DFT results

At the RPBE at r2SCAN's lattice level, the vacancy-H pair (V_B–H_i) in c-boron nitride (charge -1, C1 symmetry, nearly C3v) shows a length of the defect's H-N bond of 1.045 Å and a H···A distance (A = nearest acceptor faced by the defect H, here N) of 1.91 Å.